Formula; Space group; Case; Method; Remark; Result
AgCo2NiF8; Cmmm; -; DFT-HSE06; not the ground state; computed energy gap 0.00 eV
hexagonal IrRu₄; #187; substitutional Pd on the Ru site (Pd_Ru) (site 1 of 5), 12.5% Pd; MS-PBEl; -; density of states N(E) averaged over approximately E_F ± 0.4 eV 0.875 states/eV per atom
Sc₅SbSe₅; -; thin (100)-oriented layer, about 12 Å thick (on the ordered crystal's own axes), with In for the outermost Sc; DFT-PBEsol; -; "mean nearest-neighbour distance 2.661 Å; vertical distance between the top and bottom atoms 10.79 Å; nearest-neighbour distance from a substitution site to the rest of the slab 2.776 Å"
MgY2Pd3Al4; P-4m2; -; WC; -; density of states N(E) averaged over approximately E_F ± 0.4 eV 0.598 states/eV per atom
chalcopyrite CdGeAs2; I-42d; Ni substituting for Cd, 1 in 8; DFT-HSE06; doubtful: the moment doesn't fit the electron count, so bands are partly filled on this k-mesh; "computed HOMO-LUMO energy gap ΔE_HL 0.000 eV; net μ_spin per cell 1.75 μ_B; highest spin moment of any atom 1.080 μ_B"
hexagonal Al₃Cr; #194; (0001)-oriented surface, 9.1 Å film; DFT (LDA); -; net magnetization 0.30 Bohr magnetons per atom
Sr2OsH6; Fm-3m; neutral Os vacancy, 72-atom cell, from the pure elements; DFT-r2SCAN; -; E_form 6.65 eV
rhombohedral ZrBaP₂; #166; (112̄0)-oriented surface, 9.8 Å film; DFT-r2SCAN; -; "mean nearest-neighbour distance 2.746 Å; film thickness measured between the outermost atomic centers 8.637 Å; minimum interatomic distance 2.509 Å"
L21 AlCu₂Ti; -; substitutional As on the Al site (As_Al), 1 in 8; DFT-HSE06; -; ΔE_sub 1.39 eV
Mg3ZnAl3; P63/m; (10-11) surface, 7.7 Å film; DFT-HSE06; -; computed energy gap 0.00 eV
K2HfTaO6; Fm-3m; Sr substituting for K, 1 in 8; r²SCAN+D3(BJ)-ATM; -; density of states N(E) averaged over approximately E_F ± 0.4 eV 0.421 states/eV per atom
triclinic ZrHf₂Sc₈; #2; substitutional Ta on the Sc site (Ta_Sc) (next to 2 Hf, 9 Sc and 1 Zr), 1 in 24; optB88-vdW; -; density of states N(E) averaged over approximately E_F ± 0.4 eV 1.567 states/eV per atom
orthorhombic CuCa₂O₃; #71; substitutional Y on the Ca site (Y_Ca), 25% Y; DFT (LDA); -; density of states N(E) averaged over approximately E_F ± 0.4 eV 0.225 states/eV per atom
tetragonal Rb₂TeCl₆; #87; (101)-oriented surface, 17.7 Å film; PET-MAD-S 1.6+D3(BJ) (machine-learned potential); -; surface energy per unit area 0.16 J/m²
tetragonal Ni₂HfSi₂; #139; substitutional Ag on the Ni site (Ag_Ni), 1 in 10; DFT-HSE06; -; density of states N(E) averaged over approximately E_F ± 0.4 eV 0.329 states/eV per atom
hexagonal InNi₂Y; #194; neutral Y on the In site (Y_In), 32-atom cell; DFT-r2SCAN; -; density of states N(E) averaged over approximately E_F ± 0.4 eV 0.644 states/eV per atom
K2SnBr4; C2/m; (001) surface, 15.7 Å film; mBEEF; -; computed energy gap 2.93 eV
KCaBiI6; P312; -; DFT-PBEsol; -; computed lowest direct bandgap 2.848 eV
tetragonal Al₂SiSe; #122; (110)-oriented surface, 10.1 Å film; DFT-HSE06; -; VBM depth below vacuum 5.50 eV
monoclinic GaNi₃Mn; #15; -; DFT-r2SCAN; doubtful; softest optical mode frequency at q = 0 (negative if unstable) 80.48 cm-1
CeCu2Si2; -; (100) film, about 8 Å thick; DFT-PBEsol; -; "lattice parameter along the a axis 4.032 Å; cell parameter along the b axis 9.702 Å; mean nearest-neighbour distance 2.469 Å; vertical distance between the top and bottom atoms 6.174 Å"
SrTl2O2; R-3m; -; vdW-DF-cx; -; effective mass of electrons 0.23 m_e
tetragonal NbYSi; #129; substitutional Ta on the Nb site (Ta_Nb), 1 in 8; DFT-HSE06; -; ΔE_sub 0.12 eV
tetragonal Ir₃RuY₂Si₄; #115; -; HSE12s; -; density of states N(E) averaged over approximately E_F ± 0.4 eV 0.384 states/eV per atom
orthorhombic Ni₅V; #65; (100)-oriented surface, 7.0 Å film; DFT-r2SCAN; -; surface energy per unit area 2.74 J/m²
SrPtAlGaSi; C2; -; DFT-HSE06; -; computed energy gap 0.00 eV
TlCO2H; Pnna; (001) surface, 11.7 Å film; GAM; -; conduction band minimum below the vacuum level 3.16 eV
monoclinic Sn₄Au₂Pd; #12; (010)-oriented surface, 10.4 Å film; DFT-HSE06; -; electron work function 4.50 eV
TaIrZn2; I-4m2; (100) surface, 6.3 Å film; DFT-HSE06; -; electron work function 4.60 eV
SrAgCrTe3; P21/m; (010) surface, 6.3 Å film; DFT-PBEsol; -; surface energy per unit area 0.66 J/m²
orthorhombic Co₄IrFe; #47; -; SevenNet-l3i5 (machine-learned potential); not the ground state; ΔE_f 0.07 eV/atom
orthorhombic SnPdZr; #62; (010)-oriented surface, 6.8 Å film; DFT-r2SCAN; doubtful: it includes the strain energy of another functional's geometry; surface energy per unit area 1.52 J/m²